Simulation summary

| Compound | System | Functional | Remark | Result |
|---|---|---|---|---|
| unpassivated Si(111)-2×2 surface with silicon adatoms | reaction Ge2H6(g) → GeH3* + GeH3* (dissociative adsorption; GeH3 goes to the Si rest atom and GeH3 to the Si adatom) at an adatom and the nearest rest atom (bare Si and bare Si), surface supercell of 1.54 nm² | transition-state theory on r²SCAN+rVV10 | this method missed its lab check on barriers | log10 of the rate of crossing the barrier in s⁻¹ (from the gas at 1 Torr, per free site, 400 °C) 0.4; log10 of the rate of crossing the barrier in s⁻¹ (from the gas at 1 Torr, per free site, 600 °C) 0.8; log10 of the rate of crossing the barrier in s⁻¹ (from the gas at 1 Torr, per free site, 800 °C) 1.1; log10 of the rate of crossing the barrier in s⁻¹ (from the gas at 1 Torr, per free site, 1000 °C) 1.3; log10 of the rate constant of crossing the barrier in s⁻¹ (from the adsorbed state, 400 °C) 8.2; log10 of the rate constant of crossing the barrier in s⁻¹ (from the adsorbed state, 600 °C) 9.1 |
| α-cristobalite SiO2(101) with 4.9 single silanols per nm² | etch step (*O)3SiF + SF4(g) → (*O)2SiF2 + *OSF3 (SF4 breaking the Si-O back bond), 1.63 nm² cell | transition-state theory on rev-vdW-DF2//r²SCAN+rVV10 | r2SCAN+rVV10 missed its lab check on barriers | log10 of the rate of crossing the barrier in s⁻¹ (from the gas at 1 Torr, per free site, 25 °C) -14.1; log10 of the rate of crossing the barrier in s⁻¹ (from the gas at 1 Torr, per free site, 250 °C) -7.8; log10 of the rate of crossing the barrier in s⁻¹ (from the gas at 1 Torr, per free site, 600 °C) -4.3; log10 of the rate constant of crossing the barrier in s⁻¹ (from the adsorbed state, 25 °C) -10.7; log10 of the rate constant of crossing the barrier in s⁻¹ (from the adsorbed state, 250 °C) -1.1; log10 of the rate constant of crossing the barrier in s⁻¹ (from the adsorbed state, 600 °C) 4.0 |